Computed values

cubic RuAl (ruthenium aluminide) (Pm-3m), under uniaxial tension along [210], all other stress components relaxed / r2SCAN (remark: past the first instability in r2SCAN) / transverse strain perpendicular to the loading direction and to [001] at 22.5% tensile strain: -4.6 %
Cu (Fm-3m), ordered alloy with Y on 1 of 16 Cu sites, neutral Cu15Y cell of symmetry Im-3m, in tension along [110], other stresses relaxed / r2SCAN / transverse strain perpendicular to the loading direction and to [001] at 1% tensile strain: 0.1 % / transverse strain perpendicular to the loading direction and to [001] at 2.5% tensile strain: 0.4 % / transverse strain perpendicular to the loading direction and to [001] at 3.8% tensile strain: 0.7 % / transverse strain perpendicular to the loading direction and to [001] at 4.4% tensile strain: 0.8 % / transverse strain perpendicular to the loading direction and to [001] at 5% tensile strain: 1.0 % / transverse strain perpendicular to the loading direction and to [001] at 5.8% tensile strain: 1.2 %
AlAs (F-43m), under a constant hydrostatic tension of 2 GPa, in tension along [111], other stresses relaxed, stress and strain counted from the hydrostatic state / r2SCAN / transverse strain perpendicular to the loading direction and to [1-10] at 1% tensile strain: -0.2 % / transverse strain perpendicular to the loading direction and to [1-10] at 2.5% tensile strain: -0.4 % / transverse strain perpendicular to the loading direction and to [1-10] at 5% tensile strain: -0.7 % / transverse strain perpendicular to the loading direction and to [1-10] at 7.5% tensile strain: -1.0 % / transverse strain perpendicular to the loading direction and to [1-10] at 10% tensile strain: -1.2 % / transverse strain perpendicular to the loading direction and to [1-10] at 12.5% tensile strain: -1.3 %
orthorhombic IrSi (iridium monosilicide) (Pnma), isostructural with MnP, axes chosen so that b < a < c, pulled parallel to [010], only the axial stress nonzero / r2SCAN / lateral strain ε_lat parallel to [100] at 15% axial extension: -2.8 %
cubic BAs (boron arsenide) (F-43m), under uniaxial compression along [110], all other stress components relaxed / r2SCAN / transverse strain ε_[001] under an applied compressive strain of 22%: 2.3 %
Ge (Fd-3m), ordered alloy with S on 1 of 16 Ge sites, neutral Ge15S cell of symmetry R3m, in tension along [111], other stresses relaxed / r2SCAN / lateral strain ε_lat parallel to [1-10] at 15% axial extension: -2.3 % / lateral strain ε_lat parallel to [1-10] at 17.5% axial extension: -2.5 % / lateral strain ε_lat parallel to [1-10] at 20% axial extension: -2.7 % / lateral strain ε_lat parallel to [1-10] at 22.5% axial extension: -2.9 %
cubic Pt (platinum) (Fm-3m), under uniaxial tension along [111], all other stress components relaxed / r2SCAN (remark: a lower, probably false magnetic state was set aside; past the first instability in r2SCAN) / lateral strain ε_lat parallel to [1-10] at 5% axial extension: -1.7 % / lateral strain ε_lat parallel to [1-10] at 7.5% axial extension: -2.3 % / lateral strain ε_lat parallel to [1-10] at 10% axial extension: -2.8 % / lateral strain ε_lat parallel to [1-10] at 12.5% axial extension: -3.2 % / lateral strain ε_lat parallel to [1-10] at 15% axial extension: -3.6 % / lateral strain ε_lat parallel to [1-10] at 17.5% axial extension: -3.9 %
GaN (F-43m), in tension along [100], other stresses relaxed / r2SCAN (remark: past the first instability in r2SCAN) / lateral strain ε_lat parallel to [010] at 35% axial extension: -5.4 % / lateral strain ε_lat parallel to [010] at 37.5% axial extension: -5.3 % / lateral strain ε_lat parallel to [010] at 40% axial extension: -5.3 % / lateral strain ε_lat parallel to [010] at 42.5% axial extension: -5.3 % / lateral strain ε_lat parallel to [010] at 45% axial extension: -5.2 % / lateral strain ε_lat parallel to [010] at 47.5% axial extension: -5.4 %
hexagonal IrAl3 (P6_3/mmc), Na3As-type crystal, [2-1-10] tensile test, cell otherwise free to relax / r2SCAN (remark: past the first instability in r2SCAN) / transverse strain perpendicular to the loading direction and to [0001] at 20% tensile strain: -5.2 % / transverse strain perpendicular to the loading direction and to [0001] at 22.5% tensile strain: -5.4 % / transverse strain perpendicular to the loading direction and to [0001] at 25% tensile strain: -5.6 % / transverse strain perpendicular to the loading direction and to [0001] at 27.5% tensile strain: -5.7 %